DFT results

Ca6AsP2N in P21/c by hybrid DFT (HSE06) => theoretical band gap 1.84 eV
Mg5Ga in Cmmm by DFT (r2SCAN) => mean Bader charge (Mg) 0.73 e, mean Bader charge (Ga) -3.67 e